Calculated properties

PBEsol predicts that the band of the Si-O stretch of OH bonded to Si (mixed with the bend of OH bonded to Si; motion of the slab's own bonds; 6 modes per cell) at the reacting site before the step O-H* + SiMe3(OMe) → O-SiMe2(OMe)* + CH4 on SiO₂(101) (α-cristobalite, 4.9 single silanols/nm²) (computational cell 1.6 nm² in area) (remark: not checked against measurements) has an IR intensity per cell with the field normal to the surface of 390 km/mol.

r2SCAN+rVV10 gives the band of the C-H stretch of CH2 bonded to C and N (the lower in wavenumber of 2 such; one mode per cell) at the reacting site after the step Si-H* + Hf(NEtMe)4 → Si-NEtMe* + HfH(NEtMe)3 on H-passivated Si(100)-2×1 surface made up of H–Si–Si–H dimers (computational cell 1.2 nm² in area) (remark: not checked against measurements; the product may have lower forms) an IR intensity per cell with the field normal to the surface of 0.6 km/mol.